We ran r²SCAN+rVV10 on a C atom (in C12H33HfN4; bonded to 3 H and C; C-C 1.53 Å; one of 3 alike) of reacted Hf(NEtMe)4 (turned into C12H33HfN4 (with H from the slab, on O)) on OH/H-terminated Si(100)-(2×1) (one of each per dimer, all OH on the same side of the dimer row) (coverage 0.42 per nm²) (remark: other products may be lower) and found that its length of the C–H bond is 1.09 angstrom and its vertical offset Δz from the highest non-H atom of the pre-adsorption surface is 6.1 angstrom. We ran PBE0-D3(BJ)/SMD//B3LYP-D4 on the breaking of the Si-N bond of the SiN_x model cluster Si(NHSiH3)F2-NHSiH3 by the HF/H3O⁺ pair in water (3 further explicit waters, etchant at 1 mol/L, its parts already together, associative path) (remark: this method missed its lab check; a structure keeps a stray imaginary mode) and found that its Gibbs free energy of the first transition state (Si-F bond formation and H transfer) relative to the separated reactants at 25 °C is 45.6 kJ mol⁻¹. When interstitial O in wurtzite GaN (space group P63mc) (net spin 1 μB at charge -1 and 0 μB at charge -2, in a metastable form at charge -2) is calculated with HSE06 hybrid DFT (remark: one charge is never the lowest (negative U); such values missed their lab check), the E(q = -1, Req of q = -2) − E(q = -1, Req of q = -1) is 1.16 eV, the Huang–Rhys factor S for relaxation in charge state -1 from the geometry of charge state -2 is 30, the effective vibrational energy ħΩ of the charge -1 state along the -1/-2 configuration coordinate is 36 meV, the E(q = -2, Req of q = -1) − E(q = -2, Req of q = -2) is 1.40 eV, the Huang–Rhys factor S for relaxation in charge state -2 from the geometry of charge state -1 is 35 and the effective vibrational energy ħΩ of the charge -2 state along the -1/-2 configuration coordinate is 38 meV. When C2H4/wz-ZnO(10-10), hydroxylated (terminal OH: 3.0 nm⁻², bridging OH: 3.0 nm⁻², H2O: 3.0 nm⁻²) (coverage 0.75 per nm², intact) is calculated with HSE06-D3//r²SCAN+rVV10 (remark: not checked against measurements), the adsorption energy, negative when adsorption is favourable is -0.33 eV. When acetylacetone (enol) adsorbed on bare monoclinic HfO2(-111) (coverage 0.76 per nm², reacted: split into C5H7O2 (on Hf) and H (on O), 1 O-H bond opened) is calculated with r²SCAN+rVV10 (remark: other products may be lower), the reactive chemisorption energy, gas-phase reference (negative = exothermic) is -2.88 eV. We ran B2GP-PLYP-D3(BJ)//ωB97X-D3(BJ) on gaseous Cr(OH) (name: hydroxochromium) (remark: not checked against measurements) and found that its IP_vert is 7.56 eV, its adiabatic ionization potential is 7.47 eV, its vertical EA is 0.67 eV, its adiabatic electron affinity is 0.70 eV and its anion vertical electron detachment energy (VEDE) is 0.73 eV. When Cu on Zr's site in monoclinic ZrO2 (space group P21/c) (charge +2, spin 3/2, about C1 symmetry, nucleus: Cu with 4 O at 1.80 to 1.84 Å, part of the defect, 1.84 Å from the atom with the most spin) is calculated with DD-PBE0 on HSE06 geometries (remark: a lower, rearranged state exists; the ground state is unsure), the Voronoi spin population of the atom is 0.012 electrons. When a freestanding 1.52-nm-diameter nanowire oriented along the [110] direction of cubic AlRu (space group Pm-3m) (58 atoms per repeat, as Al29Ru29) is calculated with RPBE on rescaled r²SCAN geometries (remark: functionals differ widely on its moments), the max. site magnetic moment is 0.83 μB, the lowest signed atom-resolved magnetic moment (positive along the largest moment) is -0.11 μB and the Σμ_i over all atoms in the 58-atom cell is 3.42 μB.